Computed values

Ti₈Si (No. 139) was studied in HSE, where its density of states within about 0.2 eV of the Fermi energy equals 0.820 states/eV per atom.
A slab model of the (101̄0) surface of Ca₂RhZn₃ (ca. 9 Å thick, in the ordered crystal's own setting, outermost Ca sites occupied by Y) was studied in GGA-PBEsol, where its density of states within about 0.2 eV of the Fermi energy equals 0.701 states/eV per atom.
Within LDA, CeTiGe (No. 129) is found to have a density of states within about 0.2 eV of the Fermi energy of 2.614 states/eV per atom and a largest local spin magnetic moment μ_spin of 0.000 μ_B.
A slab model of the (001) surface of TaPt₂ (ca. 10 Å thick, outermost platinum exchanged for palladium) was studied in GGA-PBEsol, where its density of states within about 0.2 eV of the Fermi energy equals 0.782 states/eV per atom.
Within HSE03, YPd₂Sb (No. 194) is found to have a density of states within about 0.2 eV of the Fermi energy of 0.491 states/eV per atom.
Within optB88-vdW, Ta₂WGe₃Si₃ (No. 5) is found to have a density of states within about 0.2 eV of the Fermi energy of 0.259 states/eV per atom.
Within HSE, a slab model of the (110) surface of Ca₄Al₂N (ca. 8 Å thick, in the ordered crystal's own setting, outermost Ca sites occupied by Mg) is found to have a density of states within about 0.2 eV of the Fermi energy of 0.355 states/eV per atom.
FeCo₄ (No. 87) was studied in TASK, where its density of states within about 0.2 eV of the Fermi energy equals 0.732 states/eV per atom, its DOS spin polarization near EF equals -68.12 % and its largest local spin magnetic moment μ_spin equals 3.051 μ_B.
Within r²SCAN, VPd (No. 123) is found to have a density of states within about 0.2 eV of the Fermi energy of 0.891 states/eV per atom, a mean Fermi velocity ⟨vF⟩ of 3.979 10⁵ m/s, a VRH shear modulus G of 99.39 GPa, a modulus of elasticity (Hill average) of 258.5 GPa, a c11 of 428.0 GPa and a c12 of 71.07 GPa.
HfTiCu (110) (No. 107) (4.3-Å-thick slab) was studied in GGA-PBEsol, where its density of states within about 0.2 eV of the Fermi energy equals 1.696 states/eV per atom.
V₃Rh₂Pt (No. 123) was studied in HSE, where its density of states within about 0.2 eV of the Fermi energy equals 0.725 states/eV per atom.
BaMgCu (No. 129) was studied in r2SCAN-L, where its density of states within about 0.2 eV of the Fermi energy equals 0.779 states/eV per atom.
A slab model of the (112̄0) surface of NiSn (ca. 14 Å thick, outermost tin exchanged for aluminum) was studied in LDA (remark: doubtful), where its density of states within about 0.2 eV of the Fermi energy equals 0.471 states/eV per atom.
The (10-10) surface of NbW2 (P-3m1) (7.8 Å film) was studied in GGA-PBEsol, where its density of states within about 0.2 eV of the Fermi energy equals 0.948 states/eV per atom.
A slab model of the (110) surface of La₂AlSi (~10 Å thick, indexed on the ordered crystal's axes) was studied in AM05, where its density of states within about 0.2 eV of the Fermi energy equals 0.730 states/eV per atom.
The (110) surface of Ti4MoCo3 (P4/mmm) (4.3 Å film) was studied in HSE (remark: doubtful), where its density of states within about 0.2 eV of the Fermi energy equals 0.537 states/eV per atom.
VRuNiGa (100) (No. 119) (7.6-Å-thick slab) was studied in mBEEF, where its density of states within about 0.2 eV of the Fermi energy equals 0.747 states/eV per atom.
Within HSE, V₂CS (No. 166) is found to have a density of states within about 0.2 eV of the Fermi energy of 0.413 states/eV per atom and a mean Fermi velocity ⟨vF⟩ of 4.498 10⁵ m/s.
The (100) surface of VW (Cmmm) (10.7 Å film) was studied in r2SCAN+D3(BJ)-ATM, where its density of states within about 0.2 eV of the Fermi energy equals 0.858 states/eV per atom, its DOS spin polarization near EF equals 27.11 % and its largest local spin magnetic moment μ_spin equals 1.877 μ_B.
BaLaPd2Sb2 (P-3m1) was studied in r2SCAN+SOC, where its density of states within about 0.2 eV of the Fermi energy equals 0.307 states/eV per atom.
Within GGA-PBEsol, CaMn₂Bi₂ (010) (No. 11) (6.1-Å-thick slab) (remark: not the ground state) is found to have a density of states within about 0.2 eV of the Fermi energy of 0.742 states/eV per atom, a DOS spin polarization near EF of -1.85 % and a largest local spin magnetic moment μ_spin of 3.539 μ_B.
MnHgTe₂ (112̄0) (No. 166) (5.7-Å-thick slab) was studied in HSE, where its density of states within about 0.2 eV of the Fermi energy equals 0.349 states/eV per atom, its DOS spin polarization near EF equals 52.88 % and its largest local spin magnetic moment μ_spin equals 4.229 μ_B.
Rh₃Ni₂CuAl₆ (001) (No. 12) (6.2-Å-thick slab) was studied in r²SCAN (remark: doubtful), where its density of states within about 0.2 eV of the Fermi energy equals 0.433 states/eV per atom.
Within TM, RbO₈ (100) (No. 12) (7.0-Å-thick slab) is found to have a density of states within about 0.2 eV of the Fermi energy of 0.399 states/eV per atom.
TaRh₂ (001) (No. 62) (8.2-Å-thick slab) was studied in r²SCAN, where its density of states within about 0.2 eV of the Fermi energy equals 0.542 states/eV per atom.
The (110) surface of YRhPdZn (F-43m) (6.8 Å film) was studied in GGA-PBEsol (remark: doubtful), where its density of states within about 0.2 eV of the Fermi energy equals 0.490 states/eV per atom.
TiNb₃ (110) (No. 225) (9.2-Å-thick slab) was studied in HSE, where its density of states within about 0.2 eV of the Fermi energy equals 1.133 states/eV per atom.
Within AM05, a slab model of the (100) surface of Zr₂ZnAl (thickness ≈ 11 Å, indexed as {110} in the underlying tetragonal cell, Ga substituted for the outermost Al) is found to have a density of states within about 0.2 eV of the Fermi energy of 0.978 states/eV per atom.
Within HISS, Co₂Pt₂Cu (010) (No. 44) (3.6-Å-thick slab) is found to have a density of states within about 0.2 eV of the Fermi energy of 0.279 states/eV per atom, a DOS spin polarization near EF of -23.08 % and a largest local spin magnetic moment μ_spin of 2.372 μ_B.
Within HSE, Y₃Pd₂ (No. 127) is found to have a density of states within about 0.2 eV of the Fermi energy of 0.598 states/eV per atom.
Within HSE, FeCo₃Ga₂ (No. 123) is found to have a density of states within about 0.2 eV of the Fermi energy of 0.300 states/eV per atom, a DOS spin polarization near EF of -10.60 % and a largest local spin magnetic moment μ_spin of 3.278 μ_B.
FeTaTe₃ (No. 11) was studied in LDA, where its density of states within about 0.2 eV of the Fermi energy equals 0.545 states/eV per atom, its DOS spin polarization near EF equals 12.31 % and its largest local spin magnetic moment μ_spin equals 1.866 μ_B.